First-principles data

a 6-atom Mg cluster on bare Si(100), with buckled dimers (p(2×2)), lowest form found, unreacted with the surface | r2SCAN+rVV10 (remark: this method missed its lab check; may include a change of the surface itself; an atom lies within the surface) | energy to detach one atom as an isolated adatom: 0.00 eV
zinc-blende GaAs (F-43m, No. 216), W replacing Ga (W_Ga), charge 0, spin 1/2, about D2d symmetry, nucleus: Ga with 4 As at 2.45 to 2.47 Å, 4.02 Å from the atom with the most spin, mean of 8 alike | PBEsol on HSE06 geometries (remark: the ground state is unsure) | net spin on the atom (in its Voronoi cell): 0.005 electrons
ordered Mg0.25Zn0.75Se (P-43m, No. 215), P replacing Mg (P_Mg), chemically ordered alloy | r2SCAN with HSE06 band edges (remark: a further charge may be stable) | highest stable charge: 3 e | lowest stable charge: -1 e
zinc-blende CdTe (F-43m), P on Te's site, in the growth that favours it most, with chemical potentials relative to the elements of -0.24 eV for P and -0.99 eV for Te | r2SCAN+rVV10 with HSE06 band edges (remark: not checked against measurements) | formation energy with Fermi level at valence band top (charge +1): 1.47 eV | formation energy with Fermi level at valence band top (charge -1): 1.34 eV | formation energy with Fermi level in mid gap: 0.55 eV
wurtzite AlN, Be–Ca defect pair (Be_Al–Ca_Al), charge -1, spin 1/2, about C1 symmetry, nucleus: Al with 4 N at 1.88 to 1.90 Å, 4.35 Å from the atom with the most spin | PBEsol on HSE06 geometries | quadrupole coupling eQVzz/h of ²⁷Al: 1.63 MHz | net spin on the atom (in its Voronoi cell): 0.012 electrons
C_i near the a-HfO2/a-InGaZn4O7 interface, 0.4 Å past interface 2 into the amorphous HfO2, for q = +4 bound to 3 O, for q = +2 bound to 2 O + 1 Zn | HISS (remark: one site in one model; shallow levels aren't counted; its depth differs with its charge) | stable charge across the gap of amorphous InGaZn4O7: 4 e
ordered Hf0.5Zr0.5O2 (Pc, No. 7), Ti–Y defect pair (Ti_Hf–Y_Hf), polar orthorhombic phase, Hf and Zr in alternate (001) planes, charge 0, spin 1/2, about C1 symmetry, nucleus: Y with 7 O at 2.14 to 2.55 Å, part of the defect, 4.67 Å from the atom with the most spin | r2SCAN on HSE06 geometries (remark: hardly checked against measurements for such a metal; a lower, rearranged state exists; the isotropic part lacks core polarization) | isotropic ⁸⁹Y hyperfine coupling a: -1.36 MHz | axial ⁸⁹Y hyperfine coupling b (A∥ = a + 2b): -1.03 MHz
m-Hf0.5Zr0.5O2 (-111) slab in vacuum (P21/c, 6 cation layers), Hf and Zr in alternate planes, with 2 H2O taken up on each face, doped with 1 Si for Hf per 44 Å² cell, dopants in the outermost cation layer at the face with the higher vacuum level before doping | one-shot HSE06 on r2SCAN+rVV10 orbitals and geometries (remark: not checked against measurements; includes a lasting rearrangement of the host) | solution energy (taking up α-cristobalite and giving off monoclinic HfO2): 1.045 eV per Si
ScAl3 (Pm-3m, No. 221), Zr randomly substituted for Sc, c = 5.8/100 per lattice site, or 23% relative to Sc sites only, static ions, directional average | LDA + Kubo-Greenwood on PBEsol geometries (remark: the extrapolation to zero broadening is over 20% unsure) | residual resistivity: 6.1 μΩ cm | residual resistivity per defect concentration: 1.1 μΩ cm per % of sites
product complex of the gas-phase protolysis Ir(Me-amd)(CO)2 + CH3OH → Ir(CH3O)(CO)2 + HMe-amd, singlet; HMe-amd: N,N'-dimethylacetamidine, Me-amd: N,N'-dimethylacetamidinate | PW6B95-D3(BJ)//ωB97X-D3(BJ) (remark: not checked against measurements) | enthalpy at 298 K relative to the separated reactants: -41.0 kJ/mol
gas-phase protolysis Cu(dmap)2 + HI → Cu(dmap)I + Hdmap, Hdmap: 1-dimethylamino-2-propanol, dmap: 1-dimethylamino-2-propoxide | ωB97X-D3(BJ) | reaction entropy at 298 K and 1 bar: 67.6 J/(mol K) | zero-point contribution to the reaction enthalpy: 13.6 kJ/mol
indium zinc oxide (amorphous, 1 In per 5 Zn), In atom (bonded to 5 O; 3.68 Å from the defect) at an O vacancy holding one H (charge +1; as H on metal; the missing O was bonded to 4 Zn; nearest metals Zn at 1.9 Å, Zn at 2.0 Å, Zn at 2.1 Å, Zn at 3.1 Å and Zn at 3.1 Å) | HSE06 on r2SCAN geometries (remark: such values missed their lab check, which had only other elements; a learned potential made the glass) | quadrupole coupling C_Q of ¹¹⁵In: -202 MHz
O-deficient site (V_O) with added H close to the a-Al2O3/a-SiO2 interface, 2.1 Å into the a-Al2O3 from interface 1 | DFT-r2SCAN (remark: one site in one model; a metastable level in HSE06; the defect moves or rebonds away from this site; includes a wider rearrangement of the stack; the same calculation in HSE06 missed its lab check) | transition level above valence band of amorphous Al2O3 (0/-1): 2.83 eV
bare (0001) face of beta-Si3N4, C atom (bonded to 3 H and N; one of 4 alike) of intact adsorbed W(NtBu)2(NMe2)2, at a coverage of 0.67/nm² | HSE06 ΔSCF on r2SCAN+rVV10 geometries (remark: its lab check passed, but had no case like this; the surface is metastable, as it has a lower form; partly dissociated, with a bond stretched by over 18%) | core-level C 1s binding energy (from the vacuum level of the adsorbate-free surface, calibrated to one measured line): 291.06 eV
VC (Fm-3m), F migration by the interstitial mechanism, at rest F takes a site of C and pushes that atom out | RPBE + harmonic transition-state theory on rescaled r2SCAN geometries and vibrations (remark: not checked against measurements; run without spin, though r2SCAN would give the crystal moments; the small cell strains the saddle, raising its energy; a lower path may have been missed; most of the impurity would be trapped at vacancies, so a measured diffusivity would be lower) | log10 of the diffusivity in m²/s (100 °C): -53.6 | log10 of the diffusivity in m²/s (400 °C): -32.5 | log10 of the diffusivity in m²/s (800 °C): -22.7 | activation energy of diffusion (Arrhenius slope at 400 °C): 3.51 eV | log10 of the diffusion prefactor D0 in m²/s (400 °C): -6.2
alpha-quartz SiO2, Hf–Na defect pair (Hf_Si–Na_i), lowest-energy structure taken separately for each charge | DD-r2SCAN (remark: not checked against measurements) | lowest principal value of the elastic dipole (positive if it expands the crystal) (charge +1, Fermi level at the valence band top): 1.8 eV | middle principal value of the elastic dipole (positive if it expands the crystal) (charge +1, Fermi level at the valence band top): 7.0 eV | highest principal value of the elastic dipole (positive if it expands the crystal) (charge +1, Fermi level at the valence band top): 15.8 eV
a-InGaZnO4 obtained at a quenching rate of 3 K ps⁻¹, Ga atom (bonded to 4 O at 1.82 to 1.88 Å) (the higher in coupling of 2 such), non-defective cell, melt-quench realization 6 | DFT-r2SCAN (remark: such values missed their lab check; a learned potential made the glass) | quadrupole coupling C_Q of ⁷¹Ga: 22.0 MHz | field-gradient asymmetry η: 0.41
decomposition of surface-bound Ir(CH2CHCH2)3 to surface-bound Ir(CH2CHCH2)2(CH2CCH2) and H on Ir(211) already carrying 5.5 H adatoms per nm², 1.82 nm² surface supercell | harmonic transition-state theory on r2SCAN+rVV10//rev-vdW-DF2 (remark: the same calculation in rev-vdW-DF2 missed its lab check on clean surfaces' barriers; may be too fast, as any rise to the separated fragments isn't counted) | log10 of the forward rate constant in s⁻¹ (200 °C): 3.8 | log10 of the forward rate constant in s⁻¹ (300 °C): 5.3 | log10 of the forward rate constant in s⁻¹ (400 °C): 6.4
Mo (Im-3m, No. 229), Cl_Mo–Cl_Mo defect pair, supercell of 108 sites, pair 3.01 Å apart on sites 3.15 Å apart, no host atom adjacent to both | PBEsol on rescaled r2SCAN geometries (remark: the same calculation in r2SCAN missed its lab check on indium's pairs in Cu and Ag) | binding energy (positive if they attract): 0.726 eV
amorphous In-Zn oxide (In:Zn = 2:1), In atom (neighbours O at 2.11, 2.12, 2.13 and 2.25 Å; H at 1.82 Å; nearest metal Zn at 3.19 Å; 1.82 Å from the defect) at an O vacancy holding one H (charge +1; as H on metal; the missing O was bonded to 4 In; nearest metals In at 1.9 Å, In at 2.4 Å, In at 2.4 Å, In at 2.8 Å and Zn at 3.5 Å) | LAK on r2SCAN geometries (remark: such values missed their lab check, which had only other elements; a learned potential made the glass) | quadrupole coupling C_Q of ¹¹⁵In: -117 MHz | field-gradient asymmetry η: 0.73
In2O3 in the amorphous phase, O atom (bonded to 4 In; 2.44 Å from the defect) at interstitial H (charge -1; as H on metal; nearest metals In at 2.1 Å, In at 2.2 Å, In at 2.4 Å, In at 2.5 Å and In at 3.2 Å) | DFT-r2SCAN (remark: such values missed their lab check; a learned potential made the glass; usually not the lowest form at this charge; includes a lasting rearrangement of the glass) | quadrupole coupling C_Q of ¹⁷O: 1.88 MHz | field-gradient asymmetry η: 0.68
ferroelectric orthorhombic HfO2, La–H defect pair (La_Hf–H_i), charge +1, spin 1/2, about C1 symmetry, nucleus: Hf with 7 O at 2.02 to 2.26 Å, 4.02 Å from the atom with the most spin | PBEsol on HSE06 geometries (remark: a lower, rearranged state exists; the electron may be partly the host's own; the isotropic part lacks core polarization) | isotropic ¹⁷⁷Hf hyperfine coupling a: 8.40 MHz | axial ¹⁷⁷Hf hyperfine coupling b (A∥ = a + 2b): 4.99 MHz
amorphous In-Ga oxide (In:Ga = 1:1), Ga atom (bonded to 5 O; 3.59 Å from the defect) at an O vacancy (charge 0; the missing O was bonded to 2 In and 2 Ga; nearest metals Ga at 1.3 Å, In at 1.9 Å, In at 2.2 Å, Ga at 2.6 Å and Ga at 3.6 Å) | DFT-r2SCAN (remark: not checked against measurements; a learned potential made the glass; with the core hole its sign may differ) | initial-state Ga 1s binding-energy shift (relative to its element's mean in the defect-free film): -0.41 eV | initial-state Ga 1s binding-energy shift (relative to the same atom without the defect): 0.01 eV
H interstitial in amorphous In-Ga-Zn-O (In:Ga:Zn = 4:1:1) | HSE06 (relaxed in HSE06) (remark: a learned potential made the glass; the activation energy is too high, to judge by measurements) | standard deviation over samples of the long-range migration barrier from the deepest site (charge +1): 0.25 eV